Calculated properties

Q: What does G0W0@ωB97X-D3(BJ)//ωB97X-D3(BJ) give for gaseous WF5(OSiMe3) (name: pentafluoro(trimethylsiloxo)tungsten) (remark: not checked against measurements)?
A: The negative of the energy of occupied level 19 relative to vacuum, counted from the highest, degenerate levels grouped is 22.9 eV, the negative of the energy of occupied level 20 relative to vacuum, counted from the highest, degenerate levels grouped is 23.8 eV, the negative of the energy of occupied level 21 relative to vacuum, counted from the highest, degenerate levels grouped is 31.0 eV, the negative of the energy of occupied level 22 relative to vacuum, counted from the highest, degenerate levels grouped is 36.3 eV and the negative of the energy of occupied level 23 relative to vacuum, counted from the highest, degenerate levels grouped is 37.1 eV.

Task: estimate the G0W0@ωB97X-D3(BJ)//ωB97X-D3(BJ) result for gaseous CoFCl(tmeda) (name: chlorofluoro(tetramethylethylenediamine)cobalt) (remark: not checked against measurements).
Answer: negative of the energy of occupied level 19 relative to vacuum, counted from the highest, degenerate levels grouped 12.3 eV, negative of the energy of occupied level 20 relative to vacuum, counted from the highest, degenerate levels grouped 12.8 eV, negative of the energy of occupied level 21 relative to vacuum, counted from the highest, degenerate levels grouped 12.8 eV, negative of the energy of occupied level 22 relative to vacuum, counted from the highest, degenerate levels grouped 13.2 eV, negative of the energy of occupied level 23 relative to vacuum, counted from the highest, degenerate levels grouped 13.3 eV and negative of the energy of occupied level 24 relative to vacuum, counted from the highest, degenerate levels grouped 13.6 eV

Task: estimate the G0W0@ωB97X-D3(BJ)//ωB97X-D3(BJ) result for gaseous Ni(O2CH) (name: (formato)nickel) (remark: not checked against measurements).
Answer: negative of the energy of occupied level 19 relative to vacuum, counted from the highest, degenerate levels grouped 33.0 eV

Task: estimate the G0W0@ωB97X-D3(BJ)//ωB97X-D3(BJ) result for gaseous MoCl3(NCMe) (name: (acetonitrile)trichloromolybdenum) (remark: not checked against measurements).
Answer: negative of the energy of occupied level 19 relative to vacuum, counted from the highest, degenerate levels grouped 30.6 eV

Q: What does G0W0@ωB97X-D3(BJ)//ωB97X-D3(BJ) give for gaseous Fe(cod) (name: (1,5-cyclooctadiene)iron) (remark: not checked against measurements; spin-contaminated)?
A: The negative of the energy of occupied level 19 relative to vacuum, counted from the highest, degenerate levels grouped is 13.5 eV, the negative of the energy of occupied level 20 relative to vacuum, counted from the highest, degenerate levels grouped is 14.0 eV, the negative of the energy of occupied level 21 relative to vacuum, counted from the highest, degenerate levels grouped is 14.4 eV, the negative of the energy of occupied level 22 relative to vacuum, counted from the highest, degenerate levels grouped is 14.9 eV, the negative of the energy of occupied level 23 relative to vacuum, counted from the highest, degenerate levels grouped is 15.0 eV and the negative of the energy of occupied level 24 relative to vacuum, counted from the highest, degenerate levels grouped is 15.2 eV.

Q: What does G0W0@ωB97X-D3(BJ)//ωB97X-D3(BJ) give for gaseous Ga(NEt2)2 (name: bis(diethylamido)gallium) (remark: not checked against measurements)?
A: The negative of the energy of occupied level 19 relative to vacuum, counted from the highest, degenerate levels grouped is 16.1 eV, the negative of the energy of occupied level 20 relative to vacuum, counted from the highest, degenerate levels grouped is 18.7 eV, the negative of the energy of occupied level 21 relative to vacuum, counted from the highest, degenerate levels grouped is 19.0 eV, the negative of the energy of occupied level 22 relative to vacuum, counted from the highest, degenerate levels grouped is 20.4 eV, the negative of the energy of occupied level 23 relative to vacuum, counted from the highest, degenerate levels grouped is 22.6 eV and the negative of the energy of occupied level 24 relative to vacuum, counted from the highest, degenerate levels grouped is 22.7 eV.

Q: What does G0W0@ωB97X-D3(BJ)//ωB97X-D3(BJ) give for gaseous Ti(NEt2) (name: (diethylamido)titanium) (remark: not checked against measurements; a ground state's spin is unsure)?
A: The negative of the energy of occupied level 19 relative to vacuum, counted from the highest, degenerate levels grouped is 39.5 eV.

Q: What does G0W0@ωB97X-D3(BJ)//ωB97X-D3(BJ) give for gaseous SiH2(NEtMe) (name: (ethylmethylamido)dihydridosilicon) (remark: not checked against measurements)?
A: The negative of the energy of occupied level 19 relative to vacuum, counted from the highest, degenerate levels grouped is 28.0 eV.